Relaxed structures from a DFT study of the etch step CCl4(g) → CCl (on 4 Ni) + 3 Cl (each on 4 Ni) (CCl4 breaking its C-Cl bond) on bare Ni(100)

They can include metastable forms and reference structures, such as a clean host or a free molecule. Learned potentials proposed many of the starting structures, and made any amorphous part.

A slab (Ni64, net moment 48.8 μB), relaxed in r2SCAN+rVV10 with the first 32 atoms held:
64
Lattice="9.8011 0 0 0 9.8011 0 0 0 25" pbc="T T F"
Ni 1.225 1.225 6
Ni 3.675 1.225 6
Ni 6.126 1.225 6
Ni 8.576 1.225 6
Ni 1.225 3.675 6
Ni 3.675 3.675 6
Ni 6.126 3.675 6
Ni 8.576 3.675 6
Ni 1.225 6.126 6
Ni 3.675 6.126 6
Ni 6.126 6.126 6
Ni 8.576 6.126 6
Ni 1.225 8.576 6
Ni 3.675 8.576 6
Ni 6.126 8.576 6
Ni 8.576 8.576 6
Ni 0 0 7.733
Ni 2.45 0 7.733
Ni 4.901 0 7.733
Ni 7.351 0 7.733
Ni 0 2.45 7.733
Ni 2.45 2.45 7.733
Ni 4.901 2.45 7.733
Ni 7.351 2.45 7.733
Ni 0 4.901 7.733
Ni 2.45 4.901 7.733
Ni 4.901 4.901 7.733
Ni 7.351 4.901 7.733
Ni 0 7.351 7.733
Ni 2.45 7.351 7.733
Ni 4.901 7.351 7.733
Ni 7.351 7.351 7.733
Ni 1.226 1.225 9.498
Ni 3.676 1.225 9.501
Ni 6.125 1.225 9.501
Ni 8.575 1.225 9.498
Ni 1.226 3.675 9.496
Ni 3.676 3.675 9.499
Ni 6.125 3.675 9.499
Ni 8.576 3.675 9.496
Ni 1.226 6.126 9.497
Ni 3.676 6.126 9.5
Ni 6.125 6.126 9.5
Ni 8.576 6.126 9.497
Ni 1.226 8.576 9.498
Ni 3.676 8.576 9.501
Ni 6.125 8.576 9.501
Ni 8.575 8.576 9.498
Ni 0 0 11.168
Ni 2.449 0 11.17
Ni 4.9 0 11.171
Ni 7.352 0 11.17
Ni 0 2.451 11.168
Ni 2.449 2.451 11.168
Ni 4.9 2.451 11.17
Ni 7.352 2.451 11.168
Ni 0 4.9 11.167
Ni 2.449 4.9 11.168
Ni 4.9 4.9 11.169
Ni 7.352 4.9 11.168
Ni 0 7.351 11.168
Ni 2.449 7.35 11.168
Ni 4.901 7.351 11.171
Ni 7.352 7.351 11.168

A slab (CCl4Ni64, net moment 48.7 μB), relaxed in r2SCAN+rVV10 with the first 32 atoms held:
69
Lattice="9.8011 0 0 0 9.8011 0 0 0 25" pbc="T T F"
Ni 1.225 1.225 6
Ni 3.675 1.225 6
Ni 6.126 1.225 6
Ni 8.576 1.225 6
Ni 1.225 3.675 6
Ni 3.675 3.675 6
Ni 6.126 3.675 6
Ni 8.576 3.675 6
Ni 1.225 6.126 6
Ni 3.675 6.126 6
Ni 6.126 6.126 6
Ni 8.576 6.126 6
Ni 1.225 8.576 6
Ni 3.675 8.576 6
Ni 6.126 8.576 6
Ni 8.576 8.576 6
Ni 0 0 7.733
Ni 2.45 0 7.733
Ni 4.901 0 7.733
Ni 7.351 0 7.733
Ni 0 2.45 7.733
Ni 2.45 2.45 7.733
Ni 4.901 2.45 7.733
Ni 7.351 2.45 7.733
Ni 0 4.901 7.733
Ni 2.45 4.901 7.733
Ni 4.901 4.901 7.733
Ni 7.351 4.901 7.733
Ni 0 7.351 7.733
Ni 2.45 7.351 7.733
Ni 4.901 7.351 7.733
Ni 7.351 7.351 7.733
Ni 1.225 1.224 9.487
Ni 3.668 1.243 9.51
Ni 6.125 1.224 9.503
Ni 8.587 1.241 9.507
Ni 1.225 3.675 9.481
Ni 3.702 3.675 9.501
Ni 6.126 3.676 9.51
Ni 8.551 3.675 9.502
Ni 1.225 6.128 9.487
Ni 3.668 6.107 9.509
Ni 6.125 6.127 9.502
Ni 8.587 6.11 9.507
Ni 1.224 8.576 9.466
Ni 3.669 8.576 9.47
Ni 6.125 8.576 9.474
Ni 8.58 8.576 9.474
Ni 0.006 7.366 11.149
Ni 2.445 7.367 11.148
Ni 4.886 7.378 11.147
Ni 7.362 7.378 11.15
Ni 0.006 9.786 11.149
Ni 2.444 9.786 11.148
Ni 4.886 9.774 11.148
Ni 2.469 2.417 11.218
Ni 4.855 2.44 11.244
Ni 7.398 2.437 11.233
Ni 9.784 2.418 11.218
Ni 2.47 4.934 11.217
Ni 4.856 4.912 11.242
Ni 7.397 4.914 11.234
Ni 9.784 4.933 11.218
Ni 7.362 9.773 11.151
Cl 1.234 3.676 12.79
Cl 6.133 2.069 13.078
Cl 6.134 5.268 13.084
C 6.269 3.67 14.49
Cl 7.934 3.668 14.91
